| compound | symmetry | case | functional | isotropic ¹⁴N hfcc [MHz] | dipolar hyperfine coupling T of ¹⁴N (A∥ = A_iso + 2T) [MHz] | ¹⁴N quadrupole coupling constant e²qQ/h [MHz] | quadrupolar asymmetry parameter η_Q | atomic spin population (Voronoi partitioning) [electrons] | atomic p spin population ρ_p (PAW sphere) [electrons] |
|---|---|---|---|---|---|---|---|---|---|
| wurtzite AlN | P63mc | C on N's site next to Ti on Al's site, charge +1, spin 1/2, about C3v symmetry, nucleus: N with 1 Ti at 1.92 Å and 3 Al at 1.92 to 1.93 Å, 3.15 Å from the atom with the most spin, mean of 3 alike | HSE06 hybrid DFT | -0.80 | 0.06 | -0.41 | 0.21 | -0.006 | -0.006 |